| Compound | Case | Functional | Remark | Result |
|---|---|---|---|---|
| an N vacancy in a stack of amorphous Al2O3 between TiN(001) electrodes with 5.2 more O per nm² | 4.3 Å inside the electrode from interface 1, at a site bonded to 6 Ti, 8.6×10¹³ per cm² | PBEsol | one site in one model; not checked against measurements | formation energy with E_F at the electrode Fermi level, relative to N2 molecules 3.00 eV |
| O vacancy in a TiN(111)/orthorhombic Hf0.5Zr0.5O2/TiN(111) stack with 5.6 extra O atoms per nm² | interface 1, 7.1 Å between the site and the outermost electrode plane, in o-phase Hf0.5Zr0.5O2, nearest neighbours 2 Hf and 1 Zr, 6.3·10¹³ cm⁻² | r2SCAN | one site in one model; not checked against measurements | formation energy with E_F at the electrode Fermi level, relative to O2 molecules 6.33 eV; energy to transfer this site's O into an inner interstitial site of the electrode (negative if energetically favourable) 7.46 eV; gettering energy of this site's O at pre-existing N vacancies in the electrode (negative = favorable) 1.40 eV; ΔE for O transfer from this site to the nearest interface (negative = exothermic) 1.71 eV |
| O_i in a supercell of m-HfO2(010) between TiN(001) electrode slabs with an added 7.5 O per nm² | interface 1, outermost electrode plane, sheet density 9.4×10¹³ cm⁻² | PBEsol | one site in one model; the defect moves or rebonds away from this site; includes a wider rearrangement of the stack; not checked against measurements | formation energy with E_F at the electrode Fermi level, relative to O2 molecules -2.36 eV |
| aluminum on nitrogen's site in a stack of monoclinic ZrO2(010) sandwiched between TiN(001) electrodes with 5.5 more oxygen atoms per nm² | distance 2.0 Å to the electrode's outermost atomic plane, interface 1, bonds to 5 Ti, 9.2×10¹³ cm⁻² | r2SCAN | one site in one model; the defect moves or rebonds away from this site; includes another atom's leaving its site; not checked against measurements | formation energy at the electrode's Fermi level (against fcc Al and N2 molecules) -2.52 eV |
| interstitial H in a stack of orthorhombic Hf0.5Zr0.5O2 between W(001) electrodes with 6.0 more O per nm² | interface #2, 0.9 Å from the electrode's outermost atomic layer, 7.5×10¹³/cm² | PBEsol | one site in one model; not checked against measurements | formation energy with E_F at the electrode Fermi level, relative to H2 molecules -0.27 eV |
| F on O's site in a stack of amorphous SiO2 between Ru(0001) electrodes with 1.1 more O per nm² | 2.4 Å from the electrode's outer plane at interface 1, at a site bonded to 1 Ru + 1 Si, 10.5×10¹³ per cm² | r2SCAN | one site in one model; not checked against measurements | defect formation energy at the electrode Fermi level, referenced to F2 and O2 molecules -0.74 eV |
| O interstitial in an electrode/dielectric/electrode stack of (010)-oriented monoclinic HfO2 between W(110) | in the electrode, 2.5 Å from interface 1, 9.4×10¹³ cm⁻² | LAK | one site in one model; not checked against measurements | formation energy with E_F at the electrode Fermi level, relative to O2 molecules 0.80 eV |
| La replacing Si in the W(110) / a-SiO2 / W(110) stack with 1.8 O atoms per nm² in excess | distance 3.0 Å to the electrode's outermost atomic plane, interface 1, bonds to 4 O, 8.8×10¹³ cm⁻² | HSE06 | one site in one model; the defect moves or rebonds away from this site; includes another atom's leaving its site; a hybrid's energy for a metal is a doubtful reference; not checked against measurements | formation energy at the electrode's Fermi level (against double hcp La and Si) -3.13 eV |
| O_i defect in a TaN(001)/a-HfO2/TaN(001) capacitor stack with an added O areal density of 4.8 nm⁻² | interface #2, 1.9 Å from the electrode's outermost atomic layer, 8.0×10¹³/cm² | HSE06 | one site in one model; includes a wider rearrangement of the stack; not checked against measurements | formation energy with E_F at the electrode Fermi level, relative to O2 molecules -2.53 eV |
| an O vacancy in a stack of amorphous Ta2O5 between TiN(001) electrodes | 2.1 Å from the electrode's outer plane at interface 2, at a site bonded to 2 Ta + 1 Ti, 8.6×10¹³ per cm² | PBEsol | one site in one model; not checked against measurements | formation energy with E_F at the electrode Fermi level, relative to O2 molecules 5.87 eV; energy of O uptake by the electrode from this site onto an interior N site, the N relocating towards or into the interface (negative when downhill) 6.30 eV; gettering energy of this site's O at pre-existing N vacancies in the electrode (negative = favorable) 1.50 eV; ΔE for O transfer from this site to the nearest interface (negative = exothermic) 3.19 eV |
| oxygen vacancy in W(110)/a-Al2O3/W(110) stack | in amorphous Al2O3, 8.4 Å from the outermost electrode layer at interface 2, site with 3 Al nearest neighbours, areal density 8.8×10¹³ cm⁻² | r2SCAN | one site in one model; includes a wider rearrangement of the stack; a lone defect's would differ; not checked against measurements | formation energy with E_F at the electrode Fermi level, relative to O2 molecules 6.75 eV; energy to transfer this site's O into an inner interstitial site of the electrode (negative if energetically favourable) 7.05 eV; ΔE for O transfer from this site to the nearest interface (negative = exothermic) 2.41 eV |
| F on O's site in a stack of amorphous SiO2 between TiN(001) electrodes with 1.7 more O per nm² | distance to the outermost electrode plane 2.0 Å, interface 1, neighbours: 2 Si, 1 Ti, sheet density 8.6×10¹³ cm⁻² | LAK | one site in one model; not checked against measurements | defect formation energy at the electrode Fermi level, referenced to F2 and O2 molecules 0.46 eV |
| Cl on O's site in a stack of amorphous Al2O3 between Mo(110) electrodes with 6.2 more O per nm² | 8.7 Å from the electrode's outer plane at interface 1, in the amorphous Al2O3, at a site bonded to 3 Al, 8.9×10¹³ per cm² | LAK | one site in one model; includes a wider rearrangement of the stack; a lone defect's would differ; not checked against measurements | defect formation energy at the electrode Fermi level, referenced to Cl2 and O2 molecules 4.55 eV |
| Al_Ti substitution in the Ti3AlC(001)/amorphous HfO2/Ti3AlC(001) sandwich | in the outermost electrode layer at interface 1, site coordinated by 4 Al, 1 C and 1 O, areal density 7.2×10¹³ cm⁻² | PBEsol | one site in one model; not checked against measurements | formation energy at the electrode's Fermi level, against fcc Al and hcp Ti 0.81 eV |
| TaN(001)/a-Al2O3/TaN(001) stack with 4.8 excess O nm⁻² and an interstitial F | interface #1, 2.0 Å from the electrode's outermost atomic layer, 8.0×10¹³/cm² | LAK | one site in one model; not checked against measurements | formation energy with E_F at the electrode Fermi level, relative to F2 molecules -3.26 eV |
| oxygen vacancy in Ru(0001)/a-Al2O3/Ru(0001) stack | in amorphous Al2O3, 7.1 Å from the outermost electrode layer at interface 1, site with 3 Al nearest neighbours, areal density 10.5×10¹³ cm⁻² | r2SCAN | one site in one model; includes a wider rearrangement of the stack; not checked against measurements | formation energy with E_F at the electrode Fermi level, relative to O2 molecules 3.80 eV; energy to transfer this site's O into an inner interstitial site of the electrode (negative if energetically favourable) 4.74 eV; ΔE for O transfer from this site to the nearest interface (negative = exothermic) 0.68 eV |